Computed values

HSE06 hybrid DFT predicts that Cd2Ge2AsP3 (Pc) has a computed band gap of 1.52 eV.

r2SCAN meta-GGA gives HfZr7O12S4 (No. 17) a K_0 of 185 GPa.

r2SCAN meta-GGA predicts that the (001) surface of Y4GaSe3 (No. 139) has a surface energy of 0.72 J/m2.

HSEsol predicts that LiThAgAsP (No. 156) (non-spin-polarized) has a computed smallest direct band-gap energy E_g,dir of 1.76 eV and a calculated density of 7.22 g cm⁻³.

DFT (PBEsol) gives the (001) surface of Ca5Sm2Rh (No. 63) a surface energy of 0.62 J/m2.

HSE06 hybrid DFT predicts that PbGa2Te4 (No. 97) has a computed band gap of 1.35 eV.

r2SCAN+rVV10 gives In7AlAs8 (No. 216) a calculated density of 5.42 g cm⁻³, an energy above the convex hull of competing phases of 8 meV atom⁻¹ and an E_coh per atom of 3.31 eV/atom.

r2SCAN meta-GGA predicts that PbPt4Rh3O8 (No. 166) has a K_0 of 188 GPa.

r2SCAN meta-GGA predicts that Nb5S4 (No. 87) has a volume per atom of 17.3 A^3/atom.

Measurements on FeSe2 (Pnnm) find a band gap of 0.9 eV. DFT-LDA gives FeSe2 (No. 205) a computed band gap of 0.00 eV.

r2SCAN+rVV10 predicts that NaMg2BiSe (No. 14) has an E_f of -0.86 eV/atom.

an independent-particle absorption spectrum (r2SCAN+rVV10, shifted to HSE06's gap) gives CsGa2SbTe2 (No. 115) a computed energy of the absorption threshold above the fundamental gap of 0.15 eV, a birefringence Δn at 589 nm of 0.135 and a n(589 nm) of 3.25.

r2SCAN+rVV10 predicts that NaInTe2 (I-42d) has a computed smallest direct band-gap energy E_g,dir of 1.77 eV.

r2SCAN meta-GGA gives Ni14GaAs (No. 123) (remark: the magnetic order is undecided) a max. atomic moment of 0.91 μB, a magnetization of 0.54 T, a magnitude of the spin polarization at the Fermi level of 75 % and an energy of the lowest non-ferromagnetic order relative to the ferromagnetic state of 3 meV per magnetic atom.

When Ba2PI (R-3m) is measured, the density is 4.48 g/cm³ (anti-α-NaFeO2 type). r2SCAN+rVV10 predicts that Ba2PI (R-3m) has a calculated density of 4.50 g cm⁻³, an energy above the convex hull of competing phases of -84 meV atom⁻¹ and an E_coh per atom of 4.07 eV/atom.

Boltzmann equation in r2SCAN predicts that Cs2Rb2KTlCd2Ga2Se8 (No. 4) (temperature: 300) has a BTE-calculated mean phonon thermal conductivity κ_ph at 300 K using the r²SCAN functional of 0.24 W m-1 K-1, a minimum over directions of the lattice thermal conductivity κ_l at 300 K from r2SCAN Boltzmann transport of 0.18 W m-1 K-1, a highest-to-lowest directional ratio of lattice thermal conductivity κ_l at 300 K obtained by solving the BTE with r2SCAN force constants of 1.75, a mean relative spectral width of the phonon modes at 300 K from Boltzmann transport theory at the r²SCAN level of 6.90 % and a fractional contribution of intermode tunnelling to κ_ph at T = 300 K from the phonon Boltzmann equation in r2SCAN of 58.60 %.